Computed values

[HSEsol] monoclinic Ni3Pt5Pd6Al2 [C2, monoclinic]: computed E_g = 0.0 eV
[HSE06 hybrid DFT] (010)-oriented monoclinic BiSO3F surface [P21/m, monoclinic], 3.5 Å film: computed E_g = 3.2 eV